Computed values

According to DFT-PBEsol, TiPt2NiSi4 in Pm (+2% biaxial strain in the (010) plane) has a volume of 14.5 Å³/atom. At the DFT-PBE level, SSeTlY in R3m shows a volume of 28.0 Å³/atom. According to PET-OMat-S (machine-learned potential), RuAl2 in I4/mmm has a volume of 14.0 Å³/atom. At the GFN1-xTB (tight binding) level, GeSiC2 in P3m1 (P3m1 order with 25% unlike pairs) shows a volume of 11.8 Å³/atom. At the PBE+D3(BJ) level, ReSSe3Ta in P3m1 shows a volume of 19.5 Å³/atom. According to DFT-PBE, In5GaAlN7 in R3m (-1.2% biaxial strain in the (0001) plane) has a volume of 14.4 Å³/atom. According to PET-OMat-S (machine-learned potential), ordered Mg0.5Zn0.5Se in R-3m has a volume of 20.2 Å³/atom. According to DFT-PBEsol, In2Al2PBi3 in Pmm2 has a volume of 31.3 Å³/atom.